Calculated properties

Task: estimate the PBEsol ΔSCF on HSE06 geometries result for an O atom (bonded to 1 Si at 1.60 Å and 1 Hf at 1.94 Å with an angle of 104°; 0.5 Å into the amorphous SiO2 from the SiO2/HfO2 interface nearest the channel's upper face) in a stack of HfO2/SiO2 on Si(001) (model 2) (remark: atoms' shifts narrowly missed their lab check; one small model of the interface; a final state kept from drawing electrons into an empty level).
Answer: core-level O 1s binding-energy shift (relative to the mean line inside the amorphous SiO2 on the channel's upper face) -1.21 eV, initial-state part of the O 1s shift (relative to the mean line inside the amorphous SiO2 on the channel's upper face) -0.69 eV and final-state (screening) part of the O 1s shift (relative to the mean line inside the amorphous SiO2 on the channel's upper face) -0.52 eV

Task: estimate the LAK ΔSCF on r²SCAN geometries result for an O atom (of a hydroxyl; neighbours Ga at 1.90 Å (which has 4 O), Ga at 1.93 Å (5 O); H at 0.997 Å; 1.0 Å from the defect) at an O vacancy holding two H (charge +2; as one H on metal and a hydroxyl; the missing O was bonded to 1 In and 3 Ga; nearest metals Ga at 1.9 Å, Ga at 2.2 Å, Ga at 2.3 Å, In at 2.5 Å and Ga at 3.6 Å) in amorphous In-Ga oxide (In:Ga = 1:5) (remark: a learned potential made the glass; without the cell's charged background, about 0.2 eV higher per unit of positive charge).
Answer: core-level O 1s binding-energy shift (relative to its element's mean in the defect-free film) 2.08 eV

Task: estimate the HSE06 ΔSCF on r²SCAN+rVV10 geometries result for an O atom (bonded to H and S; donating an H bond to O) of intact adsorbed MeSO3H on monoclinic HfO2(-111) hydroxylated to 2.3 bridged and 2.3 terminal OH groups/nm² (areal coverage of 0.76 per square nanometer) (remark: not checked against measurements; at best metastable, as a reacted form is lower).
Answer: core-level O 1s binding-energy shift (relative to O bonded to H and S in gaseous MeSO3H) -0.40 eV

Q: What does r²SCAN ΔSCF on HSE06+D3(BJ) geometries give for an O atom (bonded to 3 Al at 1.72 to 1.82 Å; 2.4 Å from the defect's centre; 2.6 Å into the amorphous Al2O3 from the interface) at an O dangling bond (backed by one Al) (charge -1; 1.3 Å into the amorphous Al2O3 from the interface) in a stack of amorphous Al2O3 on monolayer MoS2 (remark: atoms' shifts narrowly missed their lab check; one small model of the interface)?
A: The core-level O 1s binding-energy shift (relative to the same atom without the defect) is -1.66 eV.

Task: estimate the HSE06 ΔSCF on r²SCAN geometries result for an O atom (neighbours Ga at 1.92 Å (which has 5 O), Zn at 1.98 Å (5 O), Zn at 1.98 Å (4 O), Ga at 2.14 Å (4 O); 2.7 Å from the defect) at an O vacancy (charge 0; the missing O was bonded to 1 In, 1 Ga and 2 Zn; nearest metals Ga at 1.7 Å, In at 1.9 Å, Zn at 2.0 Å, Zn at 2.6 Å and Ga at 2.8 Å) in amorphous 2:1:3 indium-gallium-zinc oxide (remark: not checked against measurements; a learned potential made the glass; it may ionize in a larger cell).
Answer: core-level O 1s binding-energy shift (relative to its element's mean in the defect-free film) -0.20 eV

Task: estimate the r²SCAN ΔSCF result for an O atom (bonded to 1 Al at 1.83 Å and 2 W at 2.02 to 2.08 Å; 1.5 Å into the amorphous Al2O3 from the electrode's outer plane) in a stack of amorphous Al2O3 between W(110) electrodes (remark: atoms' shifts narrowly missed their lab check; one small model of the interface; the stack has a lower, rebuilt form; the shift's zero is unsure by a few tenths of an eV).
Answer: core-level O 1s binding-energy shift (relative to the mean line 3 to 5.5 Å from the metal in the amorphous Al2O3) -1.38 eV

Task: estimate the r²SCAN ΔSCF on HSE06 geometries result for an O atom (bonded to 1 Si at 1.60 Å and 1 Hf at 1.96 Å with an angle of 131°; 5.5 Å from the defect's centre; 0.6 Å into the amorphous SiO2 from the interface) at interstitial H (charge -1; 0.8 Å into the amorphous SiO2 from the interface) in a stack of (001)-oriented monoclinic HfO2 on amorphous SiO2 (remark: atoms' shifts narrowly missed their lab check; one small model of the interface).
Answer: core-level O 1s binding-energy shift (relative to the same atom without the defect) -0.22 eV

Q: What does HSE06 ΔSCF on r²SCAN geometries give for an O atom (neighbours In at 2.16 Å (which has 5 O), In at 2.16 Å (5 O), In at 2.23 Å (5 O), In at 2.28 Å (5 O); 2.29 Å from the defect) at an O vacancy (charge +2; the missing O was bonded to 4 In; nearest metals In at 2.2 Å, In at 2.4 Å, In at 2.4 Å, In at 2.7 Å and In at 4.0 Å) in amorphous In2O3 (a-In2O3) (remark: not checked against measurements; a learned potential made the glass; without the cell's charged background, about 0.2 eV higher per unit of positive charge)?
A: The core-level O 1s binding-energy shift (relative to its element's mean in the defect-free film) is 0.63 eV.

Task: estimate the PBEsol ΔSCF on HSE06 geometries result for an O atom (bonded to 1 H at 0.97 Å, 1 Ga at 2.04 Å and 1 Hf at 2.27 Å; bonded to the added H; 0.4 Å into the amorphous InGaZnO4 from the interface) at interstitial H (charge +1; 0.5 Å into the amorphous HfO2 from the interface) in a stack of amorphous HfO2 on amorphous InGaZnO4 (remark: atoms' shifts narrowly missed their lab check; one small model of the interface).
Answer: core-level O 1s binding-energy shift (relative to the same atom without the defect) 2.25 eV, initial-state part of the O 1s shift (relative to the same atom without the defect) 1.52 eV and final-state (screening) part of the O 1s shift (relative to the same atom without the defect) 0.73 eV

Q: What does HSE06 ΔSCF on r²SCAN+rVV10 geometries give for an O atom (in C5H10O2; bonded to C, and to Si of the surface) of reacted tBuCOOH (turned into C6H13O2 (with CH3 from the slab, on Si)) on SiO2(101) (α-cristobalite, OSiMe3: 2.4 nm⁻², OH: 2.4 nm⁻²) (areal coverage of 0.61 per square nanometer) (remark: not checked against measurements; one of several forms of this termination; other products may be lower)?
A: The core-level O 1s binding-energy shift (relative to O bonded to C in gaseous tBuCOOH) is -0.90 eV.

Q: What does LAK ΔSCF on r²SCAN geometries give for an O atom (neighbours Zn at 1.99 Å (which has 4 O), Zn at 2.01 Å (3 O), Zn at 2.05 Å (4 O), In at 2.12 Å (5 O); 2.96 Å from the defect) at an O vacancy holding one H (charge -1; as H on metal; the missing O was bonded to 4 Zn; nearest metals Zn at 1.8 Å, Zn at 1.9 Å, Zn at 2.1 Å, Zn at 2.7 Å and Zn at 3.1 Å) in amorphous In-Zn oxide (In:Zn = 1:5) (remark: not checked against measurements; a learned potential made the glass; it may ionize in a larger cell; metals trap two of the electrons, and in HSE06 such forms are almost never as stable as charge +1; without the cell's charged background, about 0.2 eV higher per unit of positive charge)?
A: The core-level O 1s binding-energy shift (relative to its element's mean in the defect-free film) is -0.13 eV.

Task: estimate the r²SCAN ΔSCF result for an O atom (neighbours In at 2.08 Å (which has 4 O), In at 2.20 Å (5 O), In at 2.22 Å (5 O), In at 2.23 Å (5 O); 2.3 Å from the defect) at an O vacancy (charge 0; the missing O was bonded to 3 In; nearest metals In at 1.7 Å, In at 1.9 Å, In at 2.3 Å, In at 3.1 Å and Ga at 3.3 Å) in amorphous 2:1:1 indium-gallium-zinc oxide (remark: not checked against measurements; a learned potential made the glass).
Answer: core-level O 1s binding-energy shift (relative to its element's mean in the defect-free film) -0.10 eV

Task: estimate the LAK ΔSCF on r²SCAN geometries result for an O atom (of a hydroxyl; neighbours Ga at 1.97 Å (which has 5 O), Ga at 1.99 Å (6 O); H at 0.970 Å; 0.97 Å from the defect) at interstitial H (charge +1; as a hydroxyl; nearest metals Ga at 2.5 Å, Ga at 2.5 Å, Ga at 2.7 Å, Ga at 3.3 Å and Ga at 3.5 Å) in amorphous ternary oxide containing indium and gallium in a mole ratio of 1 to 2 (remark: a learned potential made the glass; without the cell's charged background, about 0.2 eV higher per unit of positive charge).
Answer: core-level O 1s binding-energy shift (relative to its element's mean in the defect-free film) 1.72 eV

Task: estimate the HSE06 ΔSCF on r²SCAN geometries result for an O atom (neighbours Ga at 1.89 Å (which has 4 O), In at 2.08 Å (4 O), In at 2.18 Å (5 O); 2.12 Å from the defect) at an O vacancy (charge +2; the missing O was bonded to 2 In and 1 Ga; nearest metals In at 2.2 Å, In at 2.4 Å, Ga at 2.8 Å, Ga at 3.1 Å and Ga at 3.4 Å) in amorphous ternary oxide containing indium and gallium in a mole ratio of 1 to 1 (remark: not checked against measurements; a learned potential made the glass; includes a lasting rearrangement of the glass; without the cell's charged background, about 0.2 eV higher per unit of positive charge).
Answer: core-level O 1s binding-energy shift (relative to its element's mean in the defect-free film) 0.52 eV

Task: estimate the HSE06 ΔSCF result for an O atom (bonded to 2 Si at 1.58 to 1.66 Å with an angle of 137°; 1.6 Å from the defect's centre; 1.8 Å into the amorphous SiO2 from the interface) at a Si dangling bond (backed by two O and one Si) (charge +1; 1.0 Å into the amorphous SiO2 from the interface) in a stack of SiO2 on Si(110) (remark: atoms' shifts narrowly missed their lab check; one small model of the interface).
Answer: core-level O 1s binding-energy shift (relative to the same atom without the defect) 1.33 eV

Q: What does HSE06 ΔSCF on r²SCAN geometries give for an O atom (neighbours Ga at 1.95 Å (which has 4 O), Zn at 2.11 Å (4 O), Zn at 2.17 Å (5 O), In at 2.20 Å (5 O); 2.24 Å from the defect) at an O vacancy (charge +2; the missing O was bonded to 1 In, 1 Ga and 2 Zn; nearest metals Zn at 1.9 Å, Ga at 2.4 Å, Zn at 2.5 Å, In at 2.6 Å and Ga at 3.4 Å) in amorphous InGaZnO4 (remark: not checked against measurements; a learned potential made the glass; includes a lasting rearrangement of the glass; without the cell's charged background, about 0.2 eV higher per unit of positive charge)?
A: The core-level O 1s binding-energy shift (relative to its element's mean in the defect-free film) is 0.67 eV.

Task: estimate the r²SCAN ΔSCF result for a hydroxyl's O at interstitial H (charge +1) in amorphous ternary oxide containing gallium and zinc in a mole ratio of 1 to 2 (remark: a learned potential made the glass; without the cell's charged background, about 0.2 eV higher per unit of positive charge; most sites include a lasting rearrangement of the glass).
Answer: core-level O 1s binding-energy shift (relative to its element's mean in the defect-free film, mean over 8 sites) 1.48 eV, core-level O 1s binding-energy shift (relative to its element's mean in the defect-free film, lowest of 8 sites) 0.58 eV and core-level O 1s binding-energy shift (relative to its element's mean in the defect-free film, highest of 8 sites) 2.35 eV

Task: estimate the r²SCAN ΔSCF result for an O atom (bonded to 1 Ti at 1.80 Å and 2 Hf at 2.10 to 2.50 Å; 2.8 Å from the defect's centre; 1.9 Å into the amorphous HfO2 from the electrode's outer plane) at O on N's site (in the electrode's outer plane) in a stack of amorphous HfO2 between TiN(001) electrodes with 5.2 more O per nm² (remark: atoms' shifts narrowly missed their lab check; one small model of the interface; the stack has a lower, rebuilt form; the shift's zero is unsure by a few tenths of an eV).
Answer: core-level O 1s binding-energy shift (relative to the mean line 3 to 5.5 Å from the metal in the amorphous HfO2 without the defect) -0.30 eV

Task: estimate the PBEsol ΔSCF on HSE06 geometries result for an O atom (bonded to 4 Hf at 2.14 to 2.33 Å; 3.1 Å into the amorphous HfO2 from the interface) in a stack of amorphous La2O3 on amorphous HfO2 (remark: atoms' shifts narrowly missed their lab check; one small model of the interface; includes this model's interface dipole).
Answer: core-level O 1s binding-energy shift (relative to the mean line inside the amorphous La2O3) 1.18 eV, initial-state part of the O 1s shift (relative to the mean line inside the amorphous La2O3) 0.93 eV and final-state (screening) part of the O 1s shift (relative to the mean line inside the amorphous La2O3) 0.25 eV

Task: estimate the HSE06 ΔSCF result for an O atom (bonded to 2 Ga at 1.83 to 1.91 Å and 1 Zn at 2.08 Å; 1.0 Å into the amorphous InGaZnO4 from the interface) in a stack of a-Al2O3-coated a-InGaZnO4 (remark: atoms' shifts narrowly missed their lab check; one small model of the interface).
Answer: core-level O 1s binding-energy shift (relative to the mean line inside the amorphous InGaZnO4) 0.40 eV

Task: estimate the r²SCAN ΔSCF result for an O atom (bonded to 3 Hf at 2.06 to 2.07 Å; 2.4 Å from the defect's centre; 3.9 Å into the amorphous HfO2 from the electrode's outer plane) at an O vacancy (1.8 Å into the amorphous HfO2 from the electrode's outer plane) in a stack of amorphous HfO2 between Ti3AlC(001) electrodes (remark: atoms' shifts narrowly missed their lab check; one small model of the interface; the stack's own moments are left out).
Answer: core-level O 1s binding-energy shift (relative to the same atom without the defect) -0.09 eV

Q: What does r²SCAN ΔSCF give for Ga-site W (WGa) in monoclinic gallium oxide (charge +3, on the Ga site with 6 O at 1.94 to 2.07 Å, atom: O with 1 W at 1.86 Å and 2 Ga at 1.94 to 2.19 Å, 1.9 Å from the defect) (remark: such values missed their lab check)?
A: The core-level O 1s binding-energy shift (relative to the same site in the perfect crystal) is 2.21 eV, the core-level O 1s binding-energy shift (relative to the mean over O's sites in the perfect crystal) is 1.99 eV, the initial-state part of the O 1s shift (relative to the same site in the perfect crystal) is 2.72 eV and the final-state (screening) part of the O 1s shift (relative to the same site in the perfect crystal) is -0.51 eV.

Task: estimate the PBEsol ΔSCF on r²SCAN geometries result for a vacancy–Sb defect pair (VSn–SbSn) in rutile tin dioxide (space group P4_2/mnm, tetragonal) (charge -3, atom: O with 1 Sb at 1.89 Å and 1 Sn at 1.97 Å, 1.9 Å from the defect) (remark: such values missed their lab check).
Answer: core-level O 1s binding-energy shift (relative to the perfect crystal) -1.80 eV

Q: What does r²SCAN ΔSCF give for an O atom (neighbours Zn at 2.00 Å (which has 5 O), In at 2.11 Å (5 O), In at 2.12 Å (5 O), Ga at 2.15 Å (4 O); 2.66 Å from the defect) at an O vacancy holding one H (charge +1; as H on metal; the missing O was bonded to 2 In and 1 Ga; nearest metals Ga at 1.7 Å, In at 2.2 Å, In at 2.3 Å, Zn at 2.7 Å and Zn at 3.5 Å) in amorphous In-Ga-Zn oxide (In:Ga:Zn = 4:2:3) (remark: not checked against measurements; a learned potential made the glass; without the cell's charged background, about 0.2 eV higher per unit of positive charge)?
A: The core-level O 1s binding-energy shift (relative to its element's mean in the defect-free film) is 0.18 eV.